compound & case & theory & mean d_N-Ti to the surface prior to the kick [Å] & q(N) of the kicked atom (Bader partitioning, before recoil) [e] & mean Bader charge on the bonded Ti neighbors before the kick [e] \\
\hline
bare TiN(111), ending in Ti & recoil ejection of N from the surface, kick along the outward normal to the N atom, which has 6 N-Ti bonds to the surface and lies 1.14 Å below the highest atom, 0.93 nm² cell at 0 K & r2SCAN & 2.09 & -1.87 & 1.38 \\